First-principles data

## monolayer NbOCl₂ in the NbOI₂ structure, at +2% strain along the halogen-bridged axis with the other axis held, relaxed from a polar start
r2SCAN+rVV10 results
remark: not checked against measurements
shortest Nb-O distance (Nb with 6 neighbors): 1.82 Å
longest Nb-O distance (Nb with 6 neighbors): 2.05 Å
shortest Nb-Cl distance (Nb with 6 neighbors): 2.45 Å
longest Nb-Cl distance (Nb with 6 neighbors): 2.54 Å